compound  symmetry  theory  E_VBM − E_VBM(opposite spin) [eV]  energy of the other spin channel's band edge above the conduction band minimum [eV]
BiUTiO6  P-31c  r2SCAN+U  0.41  0.13
CeGdSe3  Pnma, orthorhombic  r2SCAN+rVV10  0.66  0.01
Ca2LaO6U  Pc, monoclinic  r2SCAN+U  1.38  0.16
CaNpTiO6  P-31c  r2SCAN+U  0.24  0.17
Ga2MgO6V  P1, triclinic  r2SCAN+U  1.39  0.76
CeO2TeY  I4mm, tetragonal  r2SCAN  1.24  0.29
KPuMo2O8  P-3m1  r2SCAN+U  3.01  0.25
CaO6RhTe  P312, trigonal  r2SCAN  0.25  2.12
CrMg2O6W  P2_1/c, monoclinic  r2SCAN+U  2.41  0.59
CuFeLa2O6  C2/m, monoclinic  r2SCAN+U  0.59  1.76
CuAu3F9  C2221  r2SCAN  0.12  0.26
C12H14N4NiO6  P-1, triclinic  r2SCAN+rVV10  0.39  0.02
Cu5Cr2O2(PO4)4  C2/m  r2SCAN+U  0.20  3.25
Cu2NpS4Tl2  C2/m, monoclinic  r2SCAN  0.17  0.77
F6HgK2Na  P2_1/c, monoclinic  r2SCAN  0.23  3.96
Co5MgMnO12  P1, triclinic  r2SCAN+U+rVV10  0.11  0.02
NiO20P4Ti4  P2_1/c, monoclinic  r2SCAN+U  0.11  2.35
CeF8LaLi2  I-4, tetragonal  r2SCAN+U  4.50  0.86
K3O8Si2U  P-3m1, trigonal  r2SCAN+U  0.03  0.16
Cs5P2Br2  Cmce  r2SCAN+rVV10  0.18  1.06
CdO10P2V2  Fdd2, orthorhombic  r2SCAN+U  1.36  0.86
PaS6Tl2Y2  C2/m, monoclinic  r2SCAN+rVV10  1.60  0.14
Li2La3AmSb2O12  P1  r2SCAN  1.74  2.41
Ba2CdReO6  Fm-3m  r2SCAN  2.48  0.26
Cl6Cs2Nb  Fm-3m, cubic  r2SCAN+rVV10  2.49  0.44
MgMnO6V2  C2/c, monoclinic  r2SCAN+U  2.69  0.92
Fe3Mn3O16Te2  P1, triclinic  r2SCAN+U  0.50  0.03
Cr2O11P3  C2/c, monoclinic  r2SCAN+U  0.79  3.28
O8P2PuRb3  C2/m, monoclinic  r2SCAN+U  2.09  1.13
InGaCr2O6  R3  r2SCAN+U  1.26  0.22
EuIO6Zn  P312, trigonal  r2SCAN  0.19  2.68
Br5Cs2Ni  I4mm, tetragonal  r2SCAN+U+rVV10  0.03  1.53